First-principles data

Sn2Pt2S5Se3 (space group P3m1), Ga substituting for Pt (next to 6 S), 1 in 6
functional: rev-vdW-DF2
substitution energy E_sub: -0.31 eV

eulytine (Bi4Si3O12), Sc at the Bi position, substitution level 1/8
functional: HSE06
substitution energy E_sub: -5.56 eV